DFT results

K6MgTa2(PO4)6 (space group P3) by r²SCAN+rVV10 => net magnetic moment μ 0.0 μ_B/atom
IrPd2Al2Bi (space group P4/nmm) by r2SCAN => net magnetic moment μ 0.0 μ_B/atom
Sr5Sn2O9 (space group P4_2/mnm) by r2SCAN => net magnetic moment μ 0.0 μ_B/atom
RbNi14Cu7Zn5Te2 (space group P4mm) by r2SCAN => net magnetic moment μ 0.0 μ_B/atom
ScSn (space group Cmcm) by r2SCAN => net magnetic moment μ 0.0 μ_B/atom
Ga8Al7PbAs16 (space group Fmm2) by r2SCAN => net magnetic moment μ 0.0 μ_B/atom
NiPd5 (space group P4/mmm) by r2SCAN => net magnetic moment μ 0.5 μ_B/atom
Al2Ti8N7 (space group R-3m) by r2SCAN => net magnetic moment μ 0.0 μ_B/atom
Ba4Ta2S9 (space group P321) by r2SCAN => net magnetic moment μ 0.0 μ_B/atom
TiReC2 (space group P6_3/mmc) by r2SCAN => net magnetic moment μ 0.0 μ_B/atom
Pd7Bi8 (space group P-3m1) by r²SCAN+rVV10 => net magnetic moment μ 0.0 μ_B/atom
PdSi9 (space group R-3m) by PBEsol => net magnetic moment μ 0.0 μ_B/atom